PBE run on SnGeSi₁₀ [No. 8], +1.5% shear strain between [001] and [010] finished: energy relative to the unstrained structure = 0.885 meV per atom, shear stress = 0.866 GPa